Simulation summary

crystal	case	method	remark	result
surface reaction CHCO_ads → CH_ads + CO_ads over W(110)	-	optB88-vdW//rev-vdW-DF2	not checked against measurements	reaction energy with each species adsorbed separately -0.31 eV
amorphous In-Ga-Zn oxide (In:Ga:Zn = 4:1:1)	O atom (bonded to 1 In, 1 Ga and 1 Zn; to 2 In, 1 Ga and 1 Zn without the defect; 3.52 Å from the defect) at interstitial H (charge -1; as a hydroxyl; nearest metals Ga at 2.5 Å, In at 2.6 Å, In at 2.7 Å, Ga at 2.8 Å and In at 3.1 Å)	r²SCAN	such values missed their lab check; a learned potential made the glass; metals trap two of the electrons, and in HSE06 such forms are almost never as stable as charge +1; includes a lasting rearrangement of the glass	C_Q (e²qQ/h) of ¹⁷O 4.93 MHz; η (EFG) 0.54